Computed values

Calculations on a neutral interstitial hydrogen atom (H_i) in ordered Mg0.5Zn0.5O (P-4m2) (32-atom cell, chemical potentials of the pure elements) with GGA-PBE (remark: doubtful: it includes the strain energy of another functional's geometry) yield a formation energy E_f of 2.07 eV.